DFT results

formula & symmetry & case & expt. & theory & result \\
\hline
Mg2Ir5ZnB2 & P4/mbm, tetragonal & - & - & a learned potential, quasi-harmonic to first order, on a structure that the potential relaxed and DFT didn't & MLIP-predicted CLTE at room temperature, averaged over the three axes 8.3 ppm/K; average linear CTE (300–1000 K, MLIP) 9.0 ppm/K; thermodynamic Grüneisen parameter at room temperature computed with a machine-learned interatomic potential 1.95; (∂P/∂T)_V at room temperature from a machine-learned interatomic potential 5.49 MPa/K; α$_a$(300 K) from a machine-learned interatomic potential 8.7 ppm/K; b-axis CTE at room temperature (ML potential) 8.7 ppm/K \\
ScZrCo$_4$Si$_4$ & P4/mmm & - & - & r²SCAN & V/N 13 Å³ per atom \\
Ba2DyTaO6 & I4/m & - & - & r²SCAN & E$_{form}$ -3.5 eV atom⁻¹ \\
Ag$_2$Hg$_9$Sb$_4$I$_8$ & P$\bar{4}$ & - & - & r²SCAN & density 6.51 g/cc; cohesive energy E$_c$ 1.52 eV atom⁻¹ \\
NaSr$_2$SbS$_4$ & Cm & - & - & r2SCAN+rVV10 & density 3.54 g/cc; E$_{hull}$ (compound itself excluded from the hull) 11 meV per atom; cohesive energy E$_c$ 4.16 eV atom⁻¹ \\
Lu$_2$PbC & P6$_3$/mmc & - & - & r2SCAN+rVV10 & density 11.40 g/cc; E$_{hull}$ (compound itself excluded from the hull) -77 meV per atom; cohesive energy E$_c$ 5.71 eV atom⁻¹; electronic density of states at the Fermi level N(E$_F$) 0.39 per eV per atom \\
K$_2$Ba$_{13}$S$_{14}$ & I4/m & - & - & r²SCAN & V/N 34 Å³ per atom \\
BeICl & I4$_1$/acd & - & - & r2SCAN+rVV10 & V/N 27 Å³ per atom \\
ScRh$_2$In & Fm$\bar{3}$m & - & - & PBEsol & electron-phonon resistivity at room temperature along the direction of highest conductivity 9.02 μΩ·cm; maximum-to-minimum directional resistivity ratio 1.00; electron-phonon resistivity at 77 K in the Ziman approximation 1.36 μΩ·cm; temperature coefficient of resistivity (TCR) due to electron-phonon scattering at room temperature 0.36 % per K; Drude transport lifetime τ$_{tr}$ at room temperature 57.3 fs; ħω_p (PBEsol) 3.08 eV \\
Cu$_2$BeSiSe$_4$ & I$\bar{4}$ & - & - & HSE06 & calculated energy band gap 2.4 eV \\
BiGaO$_3$ & R3c & - & - & r²SCAN & d$_h$ 27.7 pC/N; algebraically smallest principal piezoelectric strain constant under a polar-axis field 5.5 pC/N; max. piezoelectric shear coefficient d$_{shear}$ 373.7 pC/N; highest piezoelectric coupling k² for thickness-shear vibration 74.4 % \\
(H$_3$O)UVO$_6$ & P2$_1$/c & - & - & r2SCAN+rVV10 & total magnetic moment per atom 0.0 Bohr magnetons per atom \\
PrBr$_3$ (praseodymium tribromide) & P6$_3$/m & - & density 5.25 g/cm³ & r2SCAN+rVV10 & density 5.22 g/cc; E$_{hull}$ (compound itself excluded from the hull) -248 meV per atom \\
AlRhO3 & C2/m & - & - & r²SCAN & high-frequency dielectric constant ε$_∞$ (r2SCAN) 5.18 \\
BiBr$_3$ (bismuth(III) bromide) & Immm & - & - & HSE06 & calculated min. direct gap 2.21 eV \\
SrCrTe2 & Cmcm & - & - & r2SCAN+rVV10 & electron density-of-states effective mass 0.64 m_0; electron effective mass in the lightest direction 0.43 m_0; effective electron mass m$_n$* in the direction of largest mass 1.29 m_0; splitting between the lowest and next conduction bands at the conduction band minimum 0.42 eV; m*$_{DOS}$,h 0.74 m_0; hole effective mass in the lightest direction 0.29 m_0 \\
YAuS$_2$ & R$\bar{3}$m & - & - & r²SCAN & E$_{form}$ -1.5 eV atom⁻¹ \\
LiAgRa$_2$F$_6$ & Fm$\bar{3}$m & - & - & r2SCAN, of the electrons alone, at long wavelengths & refractive index anisotropy (Δn) 0.000; refr. index 1.644 \\
Ni2Pd2Be3Al & P4/mmm & - & - & a learned potential, which relaxed it where DFT didn't & MLIP equilibrium volume V$_0$ 10.65 Å³ per atom; formation energy ΔE$_f$ predicted by a machine-learned interatomic potential (MLIP) for its own relaxed structure -0.570 eV atom⁻¹; E$_{hull}$ (ML potential only, no DFT relaxation) 61 meV per atom \\
Fe3Ru4Ge & Im-3m & - & - & r²SCAN & calculated energy band gap 0.0 eV \\
Ra4BiS5 & I4/m & - & - & r²SCAN & density 6.22 g/cc; E$_{hull}$ (compound itself excluded from the hull) 126 meV per atom; cohesive energy E$_c$ 4.07 eV atom⁻¹; electronic density of states at the Fermi level N(E$_F$) 0.15 per eV per atom \\
lautite (CuAsS) & - & - & - & HSE06+D3 & calculated energy band gap 0.6 eV \\
Sc$_3$P & Pnma & - & - & PBE & current spin polarisation (positive for majority spin) 0.0 % \\
Ba$_5$Zr$_2$O$_9$ & P2/c & temperature: 300 & - & Boltzmann equation in r2SCAN & mean phonon thermal conductivity at room temperature calculated with the r2SCAN functional 1.34 W/mK; 300 K lattice thermal conductivity (LTC) in the lowest-κ direction from r2SCAN Boltzmann transport calculations 1.08 W/mK; r2SCAN Boltzmann-transport lattice thermal conductivity anisotropy (highest/lowest direction) at room temperature 1.59; average phonon broadening relative to mode frequency at room temperature from the BTE with the r2SCAN functional 6.3 %; r2SCAN BTE coherent share of κ$_{lat}$ at room temperature 36 % \\